r2SCAN+rVV10 predicts that a Ge atom (bonded to 4 Br) of gaseous germanium tetrabromide (GeBr4) (free molecule) has a bond length Ge-Br of 2.28 Å.